Computed values

LaCuFeO4(O2) (space group P1) was studied in r²SCAN+U, where its computed direct-gap volume deformation potential a_V equals 1.82 eV, its logarithmic volume derivative of the magnetic moment equals 0.13 and its incompressibility K equals 66.7 GPa. Within r2SCAN, Y3Ni4Zn2 (space group C2/m) is found to have an average Bader charge of Y of 1.56 e, an average Bader charge of Ni of -0.98 e and an average Bader charge of Zn of -0.37 e. Li2YInS4 (space group P2/m) was studied in r2SCAN, where its atomic volume equals 20 A^3/atom. Ca2LuRuO6 (space group C2/m) was studied in r2SCAN, where its closest Ru–O contact distance equals 1.95 angstrom, its closest Lu–O contact distance equals 2.16 angstrom and its closest Ca–O contact distance equals 2.34 angstrom.